Simulation summary

[LDA] CaBa3Te2Se2 (#46): calculated energy gap = 1.46 eV
[HLE17] monoclinic NbTe2 (C2/m), -0.5% biaxial strain in the (100) plane: calculated energy gap = 0.00 eV; vs experiment: unstrained NbTe2 (C2/m): band gap 0 eV (a metal, no gap)
[MS-B86bl] ordered Rh5Sn0.5Ge2.5 (#6): calculated energy gap = 0.00 eV
[HSE06] Bi2Sn3Se3Te3 (#12), +3% biaxial strain in (010), no Poisson relaxation: calculated energy gap = 0.00 eV
[vdW-DF2] Pb2Te2Se (#63): calculated energy gap = 0.00 eV
[DD-RSH-CAM] Sn3Si2GeN8 (#8), 2.5 GPa: calculated energy gap = 2.83 eV
[HSE06] Bi2GeO5 (#36), uniaxially strained by -3.6% along [010]: calculated energy gap = 3.90 eV; vs experiment: Bi2GeO5 (orthorhombic, Cmc21): optical gap 3.35 eV (powder, nanostructure, from absorption edge near 370 nm, nanosheet microflowers, UV-vis diffuse reflectance)
[rev-vdW-DF2] ordered Ga0.375Al0.625N (#6), ordering with Pm symmetry, 58% of pairs unlike: calculated energy gap = 3.31 eV